Simulation summary

Calculations on YSc3C2S2 (space group P3m1) with WC (remark: doubtful: it includes the strain energy of another functional's geometry) yield a formation energy of -1.38 eV/atom. Calculations on triclinic B2Ba2CaSSe5 (space group P1, No. 1) with r2SCAN meta-GGA yield a formation energy of -1.41 eV/atom. Calculations on monoclinic Nb2Pt6TaW3 (space group C2/m, No. 12) with PET-OMat-S (machine-learned potential) yield a formation energy of -0.42 eV/atom. With BEEF-vdW, we obtain for trigonal Ca2Fe3LaO9 (space group P-3m1, No. 164) a formation energy of -2.17 eV/atom. Calculations on cubic B3GaN4 (space group P-43m, No. 215) with PBEsol+D3 yield a formation energy of -0.84 eV/atom. Calculations on monoclinic As2Nb (space group C2/m, No. 12) with r2SCAN meta-GGA yield a formation energy of -0.62 eV/atom. Calculations on triclinic CdHg6Te8Zn (space group P1, No. 1) with BEEF-vdW yield a formation energy of -0.14 eV/atom. With HSE06 hybrid DFT, we obtain for orthorhombic Al3Ga2P3Sb2 (space group Imm2, No. 44) a formation energy of -0.43 eV/atom. Calculations on monoclinic S3SbSc (space group C2/m, No. 12) with rev-vdW-DF2 yield a formation energy of -1.09 eV/atom. Calculations on rhombohedral AgAu2Mg3Pt2 (space group R-3m, No. 166) with BEEF-vdW (remark: doubtful: it includes the strain energy of another functional's geometry) yield a formation energy of -0.35 eV/atom. With r2SCAN meta-GGA, we obtain for triclinic AsBe2GeP3Si (space group P1, No. 1) a formation energy of -0.36 eV/atom. Calculations on orthorhombic Ca2IrLa (space group Pnma, No. 62) with SCAN+rVV10 (remark: doubtful: it includes the strain energy of another functional's geometry) yield a formation energy of -0.44 eV/atom. Calculations on C54 Al2Ru with TM yield a formation energy of -0.70 eV/atom. Calculations on trigonal Be3CdSe3Te3Zn2 (space group P31m, No. 157) with DFT (PBEsol) yield a formation energy of -0.50 eV/atom. Calculations on tetragonal C5Si2Sn (space group I-4, No. 82) with RPA@r2SCAN yield a formation energy of 0.45 eV/atom. With DFT (PBEsol), we obtain for orthorhombic Ca2Pb4S2Se3Te (space group Pmm2, No. 25) a formation energy of -0.98 eV/atom. Calculations on monoclinic Ba3Cd3Ga6LiZn2 (space group C2, No. 5) with HSE06 hybrid DFT (remark: doubtful: it includes the strain energy of another functional's geometry) yield a formation energy of -0.34 eV/atom. With HSE06 hybrid DFT, we obtain for Ti3Ir2NiGa2Si (space group Amm2) a formation energy of -0.90 eV/atom. Calculations on Zr6BiSb2O6 (space group Fmmm) with MACE-MPA-0 (machine-learned potential) yield a formation energy of -2.23 eV/atom. Calculations on triclinic Co4CrFe (space group P-1, No. 2) with MACE-MPA-0 (machine-learned potential) yield a formation energy of 0.05 eV/atom. Calculations on Hf3Ti5N8 (space group R-3m) with DFT (PBEsol) yield a formation energy of -1.87 eV/atom. With PET-MAD-S 1.6 (machine-learned potential), we obtain for hexagonal C2Sc4SeSn (space group P-6m2, No. 187) a formation energy of -1.10 eV/atom. With SevenNet-0 (machine-learned potential), we obtain for orthorhombic CaPb2Te3 (space group Immm, No. 71) a formation energy of -0.83 eV/atom. Calculations on tetragonal AgCuY3Zn (space group I4/mmm, No. 139) with DFT (PBEsol) yield a formation energy of -0.30 eV/atom.